- the gas-phase dissociation Ta(NtBu)Cl → TaCl + NtBu: r2SCAN-D4//ωB97X-D3(BJ) (remark: not checked against measurements; includes a large, rough spin-orbit shift; a ground state's spin is unsure) bond dissociation energy at 0 K 6.10 eV
- gas-phase bond fission of CHClBr2 yielding CHBr2 + Cl: PBE0-D3(BJ)//ωB97X-D3(BJ) (remark: not checked against measurements) bond dissociation energy at 0 K 3.11 eV
- separation of gas-phase Pd(OAc) into neutral Pd and OAc fragments: CCSD(T)//ωB97X-D3(BJ) (remark: not checked against measurements) bond dissociation energy at 0 K 3.02 eV
- the gas-phase dissociation Fe(CO)3(OH2) → Fe(CO)3 + H2O: B2GP-PLYP-D3(BJ)//ωB97X-D3(BJ) (remark: not checked against measurements; spin-contaminated) bond dissociation energy at 0 K 0.31 eV
- gas-phase dissociation AuMe(NH3) → AuMe + NH3: r2SCAN-D4//ωB97X-D3(BJ) (remark: not checked against measurements) bond dissociation energy at 0 K 1.27 eV
- gas-phase fragmentation of N2H2 into two identical NH units, parent molecule: diazene: r2SCAN-D4//ωB97X-D3(BJ) (remark: not checked against measurements) bond dissociation energy at 0 K 4.91 eV
- gas-phase bond fission of RuF2(OH) yielding RuF(OH) + F: PBE0-D3(BJ)//ωB97X-D3(BJ) (remark: not checked against measurements) bond dissociation energy at 0 K 3.50 eV
- gas-phase dissociation RuCp(SiH3)(CO) → RuCp(CO) + SiH3: PBE0-D3(BJ)//ωB97X-D3(BJ) (remark: not checked against measurements) bond dissociation energy at 0 K 3.40 eV